{"formula": "SnO", "sg": "Pmn21", "case": "+6.75% shear strain between [100] and [001]", "xc": "HSE06+D3(BJ)", "remark": "doubtful", "hole mass (harmonic mean over directions) [m_e]": 0.665}
{"formula": "ordered InP0.2As0.8", "sg": "Imm2, no. 44", "case": "+1.5% equibiaxial strain in (100)", "xc": "vdW-DF-cx", "energy relative to the unstrained cell [meV/atom]": 4.183, "mean in-plane stress, positive in tension [GPa]": 1.547}
{"formula": "Gd3NbO7", "sg": "C2221, no. 20", "xc": "HSE06 hybrid DFT", "computed band gap [eV]": 4.16}
{"formula": "Zr3Rh2PdAl3", "sg": "P-62m, no. 189", "xc": "GGA-PBEsol", "volume [Å³ per atom]": 17.0}
{"formula": "Ba2OsP2", "sg": "I4/mmm, no. 139", "xc": "GGA-PBEsol", "density of states within about 0.2 eV of the Fermi level [states/eV per atom]": 0.483, "spin polarisation near the Fermi level [%]": -34.10, "largest spin moment on one atom [μB]": 0.267}
{"formula": "Pb4PSbBr2", "sg": "P2/m, no. 10", "xc": "PET-OMat-S (machine-learned potential)", "shear modulus (Hill average) [GPa]": 13.98, "Young's modulus (Hill average) [GPa]": 36.75, "Poisson's ratio (Hill average)": 0.315, "longitudinal speed of sound in a polycrystal [km/s]": 2.669, "transverse speed of sound in a polycrystal [km/s]": 1.388, "elastic Debye temperature [K]": 144.7}
{"formula": "RbYO2", "sg": "R-3m, no. 166", "case": "+2.25% [11-20]/[1-100] shear strain", "xc": "DFT-LDA", "remark": "doubtful", "mean electron effective mass [electron masses]": 0.55}
{"formula": "ScPb2TaO6", "sg": "I4/m, no. 87", "xc": "DFT-LDA", "remark": "doubtful: it includes the strain energy of another functional's geometry", "formation energy [eV per atom]": -2.74}
{"formula": "Li4TiV3O8", "sg": "P-1, no. 2", "xc": "PBE+U", "lattice constant a [Å]": 5.946, "lattice constant b [Å]": 5.962, "lattice constant c [Å]": 5.989}
{"formula": "CrTi2HfC2N2", "sg": "Cm, no. 8", "case": "ordered, space group Cm, 42% unlike pairs", "xc": "r2SCAN meta-GGA", "density of states within about 0.4 eV of the Fermi level [states/eV per atom]": 0.208, "spin polarisation near the Fermi level [%]": -30.54, "largest spin moment on one atom [μB]": 2.622, "energy relative to the Cm order with 29% unlike pairs [meV/atom]": -14.69}
{"formula": "Cs2Li4UO6", "sg": "P-3m1, no. 164", "xc": "DD-PBE0", "computed smallest direct gap [eV]": 5.375}
{"formula": "zinc-blende ZnS", "sg": "F-43m, no. 216", "xc": "GGA-PBEsol", "energy relative to the P3m1 structure [meV/atom]": -1.05}
{"formula": "Hf2Nb2Si3", "sg": "C2/m, no. 12", "xc": "PET-MAD-S 1.6 (machine-learned potential)", "remark": "without LO-TO splitting", "highest zone-center phonon frequency [cm⁻¹]": 461}
{"formula": "BaSn6", "sg": "Cmcm, no. 63", "xc": "r2SCAN meta-GGA", "formation energy [eV per atom]": -0.24}
{"formula": "Nb2As2P", "sg": "Cm, no. 8", "xc": "rMS-RPBEl", "remark": "doubtful: it includes the strain energy of another functional's geometry", "formation energy [eV per atom]": -0.53}
{"formula": "Ir7Ga3", "sg": "C2/m, no. 12", "xc": "MACE-MPA-0 (machine-learned potential)", "lowest optical phonon at the zone centre (negative if imaginary) [cm⁻¹]": -57.56}
{"formula": "NbNiSi3", "sg": "Cmmm, no. 65", "case": "+1.6% uniaxial deformation along [001], cell otherwise fixed", "xc": "r2SCAN meta-GGA", "density of states within about 0.2 eV of the Fermi level [states/eV per atom]": 0.474, "energy relative to the unstrained cell [meV/atom]": 2.838, "uniaxial stress, positive in tension [GPa]": 3.903}
{"formula": "Rb2NaCoH6", "sg": "P-3m1, no. 164", "case": "+1.2% [0001]/[1-100] shear strain", "xc": "HSE06 hybrid DFT", "computed band gap [eV]": 4.18}
{"formula": "Ti5Cu6Al", "sg": "Immm, no. 71", "xc": "GGA-PBEsol", "remark": "without LO-TO splitting", "highest zone-center phonon frequency [cm⁻¹]": 322}
{"formula": "BaAg2SiS3Se", "sg": "P21", "xc": "HSE06 hybrid DFT", "energy relative to the Cm order [meV/atom]": -0.054}
{"formula": "Ga2Ti2O7", "sg": "C2/m, no. 12", "xc": "r2SCAN meta-GGA", "formation energy [eV per atom]": -2.68}
{"formula": "ZrSiS4", "sg": "I41/amd, no. 141", "case": "at 1 GPa", "xc": "MS-B86bl", "computed smallest direct gap [eV]": 2.033}
{"formula": "ordered In0.75Ga0.25As0.5Sb0.5", "sg": "Pmm2, no. 25", "case": "uniaxial strain ∥ [010]: +1%", "xc": "DFT-LDA", "volume [Å³ per atom]": 29.3}
{"formula": "HfIrSn", "sg": "P-62m", "xc": "GGA-PBEsol", "volume [Å³ per atom]": 18.6}